First-principles data

amorphous gallium zinc oxide with an atomic Ga:Zn ratio of 2:1, O atom (bonded to 2 Ga and 1 Zn at 1.85 to 2.02 Å), defect-free, quenched sample 6 by DFT (r2SCAN) (remark: such values missed their lab check; a learned potential made the glass) -> quadrupole coupling C_Q of ¹⁷O 5.31 MHz, field-gradient asymmetry η 0.69
amorphous gallium zinc oxide with an atomic Ga:Zn ratio of 1:1, O atom (bonded to 1 Ga and 2 Zn; 3.36 Å from the defect) at an O vacancy holding one H (charge +1; as H on metal; the missing O was bonded to 2 Ga and 1 Zn; nearest metals Ga at 1.8 Å, Zn at 2.1 Å, Ga at 2.8 Å, Zn at 2.9 Å and Ga at 3.2 Å) by HSE06 on r2SCAN geometries (remark: such values missed their lab check; a learned potential made the glass) -> quadrupole coupling C_Q of ¹⁷O 5.55 MHz
Ga<sub>2</sub>O<sub>3</sub> in the amorphous state, O atom (bonded to 3 Ga; 3.05 Å from the defect) at interstitial H (charge -1; as a hydroxyl; nearest metals Ga at 2.4 Å, Ga at 2.4 Å, Ga at 2.9 Å, Ga at 3.3 Å and Ga at 3.4 Å) by HSE06 on r2SCAN geometries (remark: such values missed their lab check; a learned potential made the glass; metals trap two of the electrons; includes a lasting rearrangement of the glass) -> quadrupole coupling C_Q of ¹⁷O 5.82 MHz
amorphous In-Ga-Zn oxide (In:Ga:Zn = 1:3:2), O atom (bonded to 2 Ga and 1 Zn; 3.65 Å from the defect) at an O vacancy (charge +2; the missing O was bonded to 2 In and 1 Ga; nearest metals In at 2.2 Å, Ga at 2.8 Å, In at 3.0 Å, Zn at 3.2 Å and Ga at 3.3 Å) by LAK on r2SCAN geometries (remark: such values missed their lab check; a learned potential made the glass) -> quadrupole coupling C_Q of ¹⁷O 5.16 MHz
amorphous indium gallium zinc oxide with an atomic ratio of In:Ga:Zn = 1:1:4, O atom (bonded to 1 Ga and 2 Zn at 1.83 to 1.93 Å), defect-free, quenched sample 6 by HSE06 on r2SCAN geometries (remark: such values missed their lab check; a learned potential made the glass) -> quadrupole coupling C_Q of ¹⁷O 3.68 MHz
amorphous indium gallium oxide with an atomic In:Ga ratio of 1:2, O atom (bonded to 2 In and 1 Ga; 2.94 Å from the defect) at interstitial H (charge -1; as H on metal; nearest metals Ga at 1.7 Å, In at 2.1 Å, Ga at 2.5 Å, Ga at 3.1 Å and Ga at 3.4 Å) by LAK on r2SCAN geometries (remark: such values missed their lab check; a learned potential made the glass; usually not the lowest form at this charge) -> quadrupole coupling C_Q of ¹⁷O 3.67 MHz
amorphous In-Zn oxide (In:Zn = 1:3), O atom (bonded to 4 Zn; 3.18 Å from the defect) at an O vacancy holding two H (charge +2; as one H on metal and a hydroxyl; the missing O was bonded to 4 Zn; nearest metals Zn at 1.9 Å, Zn at 1.9 Å, Zn at 2.1 Å, Zn at 3.2 Å and Zn at 3.4 Å) by DFT (r2SCAN) (remark: such values missed their lab check; a learned potential made the glass) -> quadrupole coupling C_Q of ¹⁷O -2.71 MHz, field-gradient asymmetry η 0.56
amorphous indium gallium zinc oxide with an atomic ratio of In:Ga:Zn = 5:1:6, O atom (bonded to 1 Ga and 2 Zn; to 1 In, 1 Ga and 1 Zn without the defect; 2.75 Å from the defect) at an O vacancy holding one H (charge -1; as H on metal; the missing O was bonded to 2 In and 2 Zn; nearest metals Zn at 1.8 Å, In at 1.9 Å, In at 1.9 Å, Zn at 2.5 Å and Zn at 3.1 Å) by HSE06 on r2SCAN geometries (remark: such values missed their lab check; a learned potential made the glass; the structure isn't a minimum in HSE06; metals trap two of the electrons, and in HSE06 such forms are almost never as stable as charge +1) -> quadrupole coupling C_Q of ¹⁷O 2.60 MHz
amorphous indium gallium zinc oxide with an atomic ratio of In:Ga:Zn = 2:1:3, O atom (bonded to 2 In and 1 Ga at 1.83 to 2.13 Å), defect-free, quenched sample 3 by HSE06 on r2SCAN geometries (remark: such values missed their lab check; a learned potential made the glass) -> quadrupole coupling C_Q of ¹⁷O 5.80 MHz
amorphous In-Zn oxide (In:Zn = 5:1), O atom (bonded to 4 In; 2.61 Å from the defect) at interstitial H (charge -1; as H on metal; nearest metals In at 1.8 Å, In at 2.2 Å, In at 2.8 Å, In at 3.0 Å and In at 3.3 Å) by LAK on r2SCAN geometries (remark: such values missed their lab check; a learned potential made the glass; the structure isn't a minimum in HSE06; usually not the lowest form at this charge) -> quadrupole coupling C_Q of ¹⁷O 2.95 MHz
amorphous Ga-Zn oxide (Ga:Zn = 1:2), O atom (bonded to 2 Ga and 1 Zn; 2.86 Å from the defect) at an O vacancy (charge 0; the missing O was bonded to 1 Ga and 2 Zn; nearest metals Ga at 1.5 Å, Zn at 1.5 Å, Zn at 1.9 Å, Ga at 3.0 Å and Zn at 3.3 Å) by LAK on r2SCAN geometries (remark: such values missed their lab check; a learned potential made the glass) -> quadrupole coupling C_Q of ¹⁷O 4.14 MHz
In<sub>2</sub>O<sub>3</sub> in the amorphous state, O atom (bonded to 3 In at 2.07 to 2.20 Å), defect-free, quenched sample 7 by DFT (r2SCAN) (remark: such values missed their lab check; a learned potential made the glass) -> quadrupole coupling C_Q of ¹⁷O 3.74 MHz, field-gradient asymmetry η 0.87
amorphous In-Ga-Zn oxide (In:Ga:Zn = 2:1:2), O atom (bonded to 1 In and 2 Zn at 1.86 to 2.10 Å), defect-free, quenched sample 6 by HSE06 on r2SCAN geometries (remark: such values missed their lab check; a learned potential made the glass) -> quadrupole coupling C_Q of ¹⁷O 3.56 MHz
amorphous indium gallium zinc oxide with an atomic ratio of In:Ga:Zn = 10:1:1, O atom (bonded to 4 In; 3.76 Å from the defect) at interstitial H (charge -1; as a hydroxyl; nearest metals In at 2.5 Å, In at 2.7 Å, In at 2.8 Å, Ga at 2.8 Å and Ga at 2.9 Å) by DFT (r2SCAN) (remark: such values missed their lab check; a learned potential made the glass; it may ionize in a larger cell; metals trap two of the electrons, and in HSE06 such forms are almost never as stable as charge +1) -> quadrupole coupling C_Q of ¹⁷O -1.24 MHz, field-gradient asymmetry η 0.71
amorphous In-Ga-Zn oxide (In:Ga:Zn = 1:3:6), O atom (bonded to 4 Zn at 1.94 to 2.00 Å), defect-free, quenched sample 5 by DFT (r2SCAN) (remark: such values missed their lab check; a learned potential made the glass) -> quadrupole coupling C_Q of ¹⁷O 1.60 MHz, field-gradient asymmetry η 0.84
amorphous gallium zinc oxide with an atomic Ga:Zn ratio of 1:5, O atom (bonded to 4 Zn at 1.87 to 2.02 Å) (the lower in coupling of 2 such), defect-free, quenched sample 6 by HSE06 on r2SCAN geometries (remark: such values missed their lab check; a learned potential made the glass; the sign means little, as η is near 1) -> quadrupole coupling C_Q of ¹⁷O -2.39 MHz
amorphous indium gallium oxide with an atomic In:Ga ratio of 2:1, O atom (bonded to 3 In and 1 Ga; 2.79 Å from the defect) at an O vacancy with one H 2.8 Å away (charge -1; as H on metal; the missing O was bonded to 2 In and 2 Ga; the metals nearest to the vacant site are In at 1.8 Å, Ga at 1.9 Å, In at 2.2 Å, Ga at 2.5 Å and Ga at 3.6 Å) by HSE06 on r2SCAN geometries (remark: such values missed their lab check; a learned potential made the glass; metals trap two of the electrons, and in HSE06 such forms are almost never as stable as charge +1; includes a lasting rearrangement of the glass) -> quadrupole coupling C_Q of ¹⁷O -2.80 MHz
amorphous indium gallium zinc oxide with an atomic ratio of In:Ga:Zn = 4:1:1, O atom (bonded to 3 In at 2.23 Å), defect-free, quenched sample 7 by HSE06 on r2SCAN geometries (remark: such values missed their lab check; a learned potential made the glass) -> quadrupole coupling C_Q of ¹⁷O 3.52 MHz
amorphous indium zinc oxide with an atomic In:Zn ratio of 2:1, O atom (bonded to 3 In and 1 Zn; 2.97 Å from the defect) at two interstitial H from a split H2 (charge 0; as one H on metal and a hydroxyl; the metals nearest to either H are Zn at 1.7 Å, In at 2.1 Å, In at 2.6 Å, In at 2.8 Å and In at 2.9 Å) by DFT (r2SCAN) (remark: such values missed their lab check; a learned potential made the glass) -> quadrupole coupling C_Q of ¹⁷O 3.18 MHz, field-gradient asymmetry η 0.42
amorphous indium gallium oxide with an atomic In:Ga ratio of 3:1, O atom (bonded to 3 In and 1 Ga at 1.97 to 2.34 Å), defect-free, quenched sample 8 by HSE06 on r2SCAN geometries (remark: such values missed their lab check; a learned potential made the glass; the sign means little, as η is near 1) -> quadrupole coupling C_Q of ¹⁷O -2.13 MHz
amorphous indium zinc oxide with an atomic In:Zn ratio of 1:2, O atom (bonded to 1 In and 3 Zn; 3.39 Å from the defect) at an O vacancy with one H 3.9 Å away (charge -1; as H on metal; the missing O was bonded to 1 In and 3 Zn; the metals nearest to the vacant site are In at 1.7 Å, Zn at 1.8 Å, In at 2.4 Å, In at 2.5 Å and Zn at 3.2 Å) by DFT (r2SCAN) (remark: such values missed their lab check; a learned potential made the glass; it may ionize in a larger cell; metals trap two of the electrons, and in HSE06 such forms are almost never as stable as charge +1; includes a lasting rearrangement of the glass) -> quadrupole coupling C_Q of ¹⁷O 2.56 MHz, field-gradient asymmetry η 0.50
amorphous indium gallium zinc oxide with an atomic ratio of In:Ga:Zn = 3:2:1, O atom (bonded to 2 In, 1 Ga and 1 Zn; 2.86 Å from the defect) at an O vacancy (charge +2; the missing O was bonded to 2 In, 1 Ga and 1 Zn; nearest metals In at 2.4 Å, In at 2.5 Å, Ga at 2.6 Å, Zn at 2.9 Å and Zn at 3.0 Å) by HSE06 on r2SCAN geometries (remark: such values missed their lab check; a learned potential made the glass) -> quadrupole coupling C_Q of ¹⁷O -2.36 MHz
amorphous indium gallium zinc oxide with an atomic ratio of In:Ga:Zn = 1:2:1, O atom (bonded to 2 In, 1 Ga and 1 Zn; 3.41 Å from the defect) at interstitial H (charge -1; as a hydroxyl; nearest metals Zn at 2.2 Å, Ga at 2.2 Å, In at 2.7 Å, Zn at 2.8 Å and Ga at 3.1 Å) by DFT (r2SCAN) (remark: such values missed their lab check; a learned potential made the glass; metals trap two of the electrons, and in HSE06 such forms are almost never as stable as charge +1) -> quadrupole coupling C_Q of ¹⁷O -0.76 MHz, field-gradient asymmetry η 0.72
amorphous indium gallium zinc oxide with an atomic ratio of In:Ga:Zn = 5:1:3, O atom (bonded to 2 In and 2 Zn; 3.15 Å from the defect) at an O vacancy holding one H (charge +1; as H on metal; the missing O was bonded to 4 In; nearest metals In at 2.0 Å, In at 2.0 Å, In at 2.3 Å, In at 3.6 Å and In at 3.6 Å) by DFT (r2SCAN) (remark: such values missed their lab check; a learned potential made the glass) -> quadrupole coupling C_Q of ¹⁷O -1.78 MHz, field-gradient asymmetry η 0.53
amorphous indium gallium zinc oxide with an atomic ratio of In:Ga:Zn = 3:1:1, O atom (bonded to 3 In and 1 Ga at 1.98 to 2.47 Å), defect-free, quenched sample 7 by DFT (r2SCAN) (remark: such values missed their lab check; a learned potential made the glass; the sign means little, as η is near 1) -> quadrupole coupling C_Q of ¹⁷O 2.07 MHz, field-gradient asymmetry η 0.98
amorphous In-Ga-Zn oxide (In:Ga:Zn = 1:4:1), O atom (bonded to 3 Ga and 1 Zn; 2.97 Å from the defect) at an O vacancy (charge 0; the missing O was bonded to 2 Ga; nearest metals Ga at 1.7 Å, Ga at 1.7 Å, Zn at 2.7 Å, Ga at 2.9 Å and Zn at 3.1 Å) by HSE06 on r2SCAN geometries (remark: such values missed their lab check; a learned potential made the glass) -> quadrupole coupling C_Q of ¹⁷O -2.92 MHz
amorphous InGaZnO4 (cooled at 270 K/ps), O atom (bonded to 1 In, 1 Ga and 1 Zn; 3.89 Å from the defect) at an O vacancy with one H 2.3 Å away (charge -1; as H on metal; the missing O was bonded to 2 In and 2 Zn; the metals nearest to the vacant site are Zn at 1.6 Å, In at 1.8 Å, Zn at 1.9 Å, In at 2.3 Å and Ga at 3.4 Å) by HSE06 on r2SCAN geometries (remark: such values missed their lab check; a learned potential made the glass; it may ionize in a larger cell; metals trap two of the electrons, and in HSE06 such forms are almost never as stable as charge +1; the sign means little, as η is near 1) -> quadrupole coupling C_Q of ¹⁷O -5.08 MHz
amorphous gallium zinc oxide with an atomic Ga:Zn ratio of 5:1, O atom (bonded to 3 Ga; 2.72 Å from the defect) at interstitial H (charge +1; as a hydroxyl; nearest metals Ga at 2.4 Å, Ga at 2.5 Å, Ga at 2.9 Å, Ga at 3.1 Å and Zn at 3.3 Å) by LAK on r2SCAN geometries (remark: such values missed their lab check; a learned potential made the glass) -> quadrupole coupling C_Q of ¹⁷O 5.42 MHz
amorphous indium gallium oxide with an atomic In:Ga ratio of 1:5, O atom (bonded to 1 In and 2 Ga; 3.75 Å from the defect) at an O vacancy (charge +2; the missing O was bonded to 3 Ga; nearest metals Ga at 2.2 Å, Ga at 2.3 Å, Ga at 2.3 Å, Ga at 3.4 Å and In at 3.4 Å) by LAK on r2SCAN geometries (remark: such values missed their lab check; a learned potential made the glass) -> quadrupole coupling C_Q of ¹⁷O 5.62 MHz
amorphous indium gallium zinc oxide with an atomic ratio of In:Ga:Zn = 2:3:1, O atom (bonded to 1 In, 2 Ga and 1 Zn; 3.09 Å from the defect) at interstitial H (charge -1; as H on metal; nearest metals Zn at 1.6 Å, Zn at 1.8 Å, In at 2.6 Å, Ga at 3.1 Å and Ga at 3.4 Å) by HSE06 on r2SCAN geometries (remark: such values missed their lab check; a learned potential made the glass; usually not the lowest form at this charge; includes a lasting rearrangement of the glass) -> quadrupole coupling C_Q of ¹⁷O 3.63 MHz
amorphous indium gallium zinc oxide with an atomic ratio of In:Ga:Zn = 2:1:1, O atom (bonded to 3 In and 1 Ga; 3.95 Å from the defect) at interstitial H (charge -1; as H on metal; nearest metals In at 1.8 Å, In at 1.9 Å, Zn at 2.7 Å, Zn at 3.0 Å and In at 3.2 Å) by HSE06 on r2SCAN geometries (remark: such values missed their lab check; a learned potential made the glass; usually not the lowest form at this charge; the sign means little, as η is near 1) -> quadrupole coupling C_Q of ¹⁷O -2.03 MHz
amorphous indium zinc oxide with an atomic In:Zn ratio of 1:1, O atom (bonded to 3 In; 3.10 Å from the defect) at an O vacancy holding one H (charge -1; as H on metal; the missing O was bonded to 1 In and 3 Zn; nearest metals Zn at 2.2 Å, Zn at 2.2 Å, Zn at 2.2 Å, In at 2.3 Å and Zn at 2.7 Å) by DFT (r2SCAN) (remark: such values missed their lab check; a learned potential made the glass; it may ionize in a larger cell; metals trap two of the electrons, and in HSE06 such forms are almost never as stable as charge +1) -> quadrupole coupling C_Q of ¹⁷O 2.37 MHz, field-gradient asymmetry η 0.06